formula	space group	case	functional	remark	formation energy [eV/atom]
CoMgIn3	Pm-3m	-	hybrid DFT (HSE06)	-	0.19
RhCo2Ni2Al5	No. 123	-	hybrid DFT (HSE06)	doubtful: it includes the strain energy of another functional's geometry	-0.78
Ti2Co3Ir	No. 166	-	DFT (LDA)	doubtful: it includes the strain energy of another functional's geometry	-0.45
CsKLiSb	No. 11	-	hybrid DFT (HSE06)	-	-0.54
CoPt3Se8	No. 166	-	PET-OMat-S (machine-learned potential)	doubtful: it includes the strain energy of another functional's geometry	-0.34
ZrW2O8	C2/m	-	rSCAN	doubtful: it includes the strain energy of another functional's geometry	-2.65
RhGa4Al	I4/mcm	-	PET-OMat-S (machine-learned potential)	-	-0.36
NbMo3W2CN5	No. 6	-	DFT (r2SCAN)	-	-0.50
Y2Ni6B	No. 225	-	DFT (r2SCAN)	-	-0.36
InGeS3	No. 12	2D form, thickness 1 layer	MACE-MPA-0+D3(BJ) (machine-learned potential)	-	-0.42
ordered CaAl0.25Ga0.75AsO	No. 8	-	hybrid DFT (HSE06)	-	-1.77
LaYRhCu	No. 216	-	r2SCAN+SOC	-	-0.47